wurtzite GaN (P63mc), Li on Ga's site next to S on N's site, charge +1, spin 1, about Cs symmetry, nucleus: Ga with 4 N at 1.94 to 1.95 Å, 3.53 Å from the atom with the most spin, mean of 2 alike by PBEsol on HSE06 geometries (remark: the isotropic part lacks core polarization) => Fermi contact term for ⁶⁹Ga -8.18 MHz, ⁶⁹Ga anisotropic hyperfine parameter b (A∥ = a + 2b) 0.29 MHz
HfZrO4 (Cmmm), Ca substitutional on Hf by DD-RSH-CAM => most positive stable charge state 1 e, lowest thermodynamically stable charge state -2 e
CH3C(C)NH2(ads) on CoSi2(110) with Co/Si termination by RPBE//rev-vdW-DF2 (remark: the same calculation in rev-vdW-DF2 missed its lab check) => formation energy relative to CH4(g), NH3(g) and H2(g) 3.89 eV
α-Al2O3(0001) bearing 15.3 bridging OH per nm² (hydroxylated), reaction O-Zr(NMe2)3* + H2O → O-Zr(NMe2)2(OH)* + HNMe2 (co-reactant's ligand exchange; following O-H* + Zr(NMe2)4 → O-Zr(NMe2)3* + HNMe2; the grafted Zr is bonded to one O and two OH of the surface), 1.37 nm² cell by rev-vdW-DF2//r2SCAN+rVV10 (remark: r2SCAN+rVV10 missed its lab check on barriers; a lower path may exist) => activation energy from an intermediate 0.50 eV, transition state energy ETS referenced to the non-interacting reactants -0.37 eV, reverse activation energy from an intermediate 0.58 eV, overall activation energy (maximum energy increase from any state to any later state, including desorption) 0.50 eV
diamond cubic Si (Fd-3m), interstitial C next to interstitial F, net spin 1 μB at charge 0 and 0 μB at charge -1 by DD-r2SCAN (remark: such values missed their lab check) => PL FWHM (0 K, electron capture, initial charge 0) 0.14 eV, photoluminescence linewidth at 0 K for recombination of a valence-band hole with the defect in charge state -1 0.14 eV
w-AlN, Mg substitutional on Al next to a Ca substitutional on Al, charge -1, spin 1/2, about Cs symmetry, nucleus: N with 2 Al at 1.86 Å, 1 Mg at 2.08 Å and 1 Ca at 2.19 Å, with the most spin by HSE => isotropic part of the nitrogen-14 hyperfine tensor 21.3 MHz, nitrogen-14 anisotropic hyperfine parameter (A∥ − a)/2 36.4 MHz, quadrupolar coupling constant CQ for nitrogen-14 5.60 MHz, asymmetry of the EFG tensor 0.19, integrated spin magnetization in the atom's Voronoi volume 0.777 electrons, Ns↑ − Ns↓ in the atom's PAW sphere 0.018 electrons
Pt(111) clean surface, reaction AlMe2(OiPr) → AlMe(OiPr)* + Me* (dissociative adsorption), 1.07 nm² cell by r2SCAN+rVV10 (remark: its electronic state is in doubt; the saddle covers only a later part of the step) => R(Al-C) in the transition-state geometry, bond broken 2.82 Å, minimum possible magnitude of the imaginary frequency at the saddle point 54 cm^-1
monoclinic ZrO2, Tc substitutional on Zr, net spin 2 μB at charge -3 and 1 μB at charge -4, in a metastable form at charge -3 by DD-r2SCAN + one-dimensional multiphonon theory with HSE06 coupling (remark: one charge is never the lowest (negative U); the carrier changes its orbital on the way; one vibration describes it poorly; from an extrapolated curve; the repulsion is overstated; such values missed their lab check badly, and real capture can be far faster) => direct non-radiative multiphonon capture cross-section for electrons at room temperature, defect initially in charge state -3 2.1e-22 cm²
rs-Al0.67Sc0.33N with 8.33 cation% Zn and 8.33 cation% Ti, stress-free, one quasi-random Al24Sc16Ti4Zn4N48 cell by GGA-PBEsol (remark: the same calculation in r2SCAN+rVV10 missed its lab check) => relative energy with respect to the wurtzite phase -8.0 meV per formula unit
alpha-quartz GeO2 (P3121), S on O's site, in its lowest form at each charge by DD-r2SCAN (remark: not checked against measurements) => Ω_rel at q = 0 18.7 Å3, strain derivative of the formation energy in charge state 0 under tensile biaxial strain in the (001) plane -67 meV/%, dE_f/dε for uniaxial stress ∥ [100] (ε > 0 in tension, q = 0, min. over orientations) -52 meV/%, rate of change of the formation energy with uniaxial-stress tensile strain along [100], q = 0, highest value over orientations -9 meV/%
4H-SiC, F interstitial defect next to a Ga substitutional on Si, 4H polytype, charge 0, on the Si site with 4 C at 1.89 to 1.90 Å, atom: F with 1 C at 1.47 Å and 1 Ga at 1.83 Å, part of the defect by HSE06 ΔSCF on r2SCAN geometries (remark: such values missed their lab check, which had only other elements) => F 1s binding energy minus that of fluorine substituting for carbon in charge state +1 -0.73 eV
slab of Ge(111) whose top-layer atoms are each capped with one H, etch step (*Ge)GeH(OH)2 → *GeH + Ge(OH)2(g) (Ge(OH)2 leaving), 1.25 nm² cell by r2SCAN+rVV10 (remark: this method missed its lab check on barriers) => Ea 1.87 eV, backward activation energy Ea,b (adsorbed products as reference) 1.21 eV
missing O atom near the Si(001) interface with nitrided SiO2, 2.7 Å into the amorphous SiO2 from interface 1, at a site bonded to 2 Si by HISS (remark: one site in one model; one charge is only metastable; the same calculation in HSE06 missed its lab check) => (+2/+1) charge transition level above the Si VBM -1.09 eV, (+2/0) charge transition level above the Si VBM -1.30 eV, (+1/0) charge transition level above the Si VBM -1.50 eV
the reaction Ru(Me-amd)2(CO)2* → Ru(Me-amd)(CO)2* + Me-amd* on Ru(10-15) precovered with 10.6 B per nm², 1.69 nm² cell, Me-amd: N,N'-dimethylacetamidinate by RPBE//rev-vdW-DF2 (remark: the surface itself rearranges; the search may have missed a lower arrangement of the layer; only an estimate, as no saddle converged; it binds differently on the clean surface) => coverage-induced shift of the transition-state energy from its clean-surface value, both relative to the gas phase 1.13 eV
non-crystalline In-Ga oxide of metal composition In:Ga = 2:1, O atom (bonded to 2 In and 1 Ga; 2.85 Å from the defect) at an O vacancy (charge +2; the missing O was bonded to 2 In and 1 Ga; nearest metals Ga at 2.0 Å, In at 2.3 Å, In at 2.5 Å, Ga at 2.7 Å and In at 3.0 Å) by r²SCAN (remark: such values missed their lab check; a learned potential made the glass) => electric quadrupole coupling constant C_Q of the O-17 nucleus 5.08 MHz, asymmetry ηQ of the quadrupole coupling tensor 0.12
the reaction Ir(CH2CHCH2)(CO)3* → Ir(CO)3* + CH2CHCH2* on Ir(211) precovered with 7.7 NH per nm², 1.82 nm² cell by rev-vdW-DF2 (remark: this method missed its lab check on clean surfaces' barriers; an adsorbed state may be short-lived; it may split as it lands; the barrier may be far too high, as the path may not begin at the reactant's lowest pose) => forward activation barrier from the adsorbed reactant 1.02 eV